DFT results

| Compound | Symmetry | Theory | Result |
|---|---|---|---|
| monoclinic Na₂BiInS₄ | P2/m, no. 10 | r2SCAN shifted to the HSE06 gap | n(0) 2.62; optical permittivity ε_opt 6.86; RI at 589 nm 2.85; long-wavelength birefringence 0.202; optical anisotropy Δn (589 nm) 0.286; direct absorption edge (α = 1 μm⁻¹) 2.74 eV |
| monoclinic CaSeO₃ | P2₁, no. 4 | r2SCAN shifted to the HSE06 gap | n(0) 1.71; optical permittivity ε_opt 2.94; RI at 589 nm 1.74; long-wavelength birefringence 0.081; optical anisotropy Δn (589 nm) 0.087; V-number 42 |
| tetragonal Li₂YPO | P4/mmm, no. 123 | r2SCAN shifted to the HSE06 gap | n(0) 3.52; optical permittivity ε_opt 12.4; RI at 589 nm 2.63; long-wavelength birefringence 1.540; optical anisotropy Δn (589 nm) 0.076; direct absorption edge (α = 1 μm⁻¹) 0.57 eV |
| monoclinic Rb₂K₃NaCl₆ | C2/m, no. 12 | r2SCAN+rVV10 shifted to the HSE06 gap | n(0) 1.55; optical permittivity ε_opt 2.41; RI at 589 nm 1.57; long-wavelength birefringence 0.001; optical anisotropy Δn (589 nm) 0.001; V-number 50 |
| monoclinic BiP₃O₉ | P2₁/c, no. 14 | r2SCAN shifted to the HSE06 gap | n(0) 1.72; optical permittivity ε_opt 2.96; RI at 589 nm 1.74; long-wavelength birefringence 0.017; optical anisotropy Δn (589 nm) 0.018; V-number 50 |
| orthorhombic Sr₂BiAlTe₅ | Cmc2₁, no. 36 | r2SCAN+rVV10 shifted to the HSE06 gap | n(0) 3.09; optical permittivity ε_opt 9.55; RI at 589 nm 3.88; long-wavelength birefringence 0.084; optical anisotropy Δn (589 nm) 0.303; direct absorption edge (α = 1 μm⁻¹) 2.01 eV |
| monoclinic C₆H₄Cl₂N₂O | C2/c, no. 15 | r2SCAN+rVV10 shifted to the HSE06 gap | n(0) 1.86; optical permittivity ε_opt 3.44; RI at 589 nm 1.92; long-wavelength birefringence 0.491; optical anisotropy Δn (589 nm) 0.568; V-number 18 |
| Ag6BrF7 | R3 | r2SCAN shifted to the HSE06 gap | n(0) 6.94; optical permittivity ε_opt 48.2; RI at 589 nm 1.00; long-wavelength birefringence 5.232; optical anisotropy Δn (589 nm) 0.705; direct absorption edge (α = 1 μm⁻¹) 0.30 eV |
| monoclinic C₁₀H₁₈CoN₂O₈ | P2₁/c, no. 14 | r2SCAN+rVV10 shifted to the HSE06 gap | n(0) 1.60; optical permittivity ε_opt 2.57; RI at 589 nm 1.62; long-wavelength birefringence 0.150; optical anisotropy Δn (589 nm) 0.161; V-number 41 |
| monoclinic CaYbI₄ | P2/m, no. 10 | r2SCAN shifted to the HSE06 gap + SOC | n(0) 1.92; optical permittivity ε_opt 3.68; RI at 589 nm 2.01; long-wavelength birefringence 0.077; optical anisotropy Δn (589 nm) 0.139; direct absorption edge (α = 1 μm⁻¹) 2.52 eV |
| Rb3Lu(PO4)2 | P-3m1 | r2SCAN shifted to the HSE06 gap | n(0) 1.63; optical permittivity ε_opt 2.66; RI at 589 nm 1.64; long-wavelength birefringence 0.011; optical anisotropy Δn (589 nm) 0.012; V-number 70 |
| Rb2CaThTe4 | P2/m | r2SCAN+rVV10 shifted to the HSE06 gap | n(0) 2.40; optical permittivity ε_opt 5.78; RI at 589 nm 2.68; long-wavelength birefringence 0.138; optical anisotropy Δn (589 nm) 0.238; direct absorption edge (α = 1 μm⁻¹) 2.64 eV |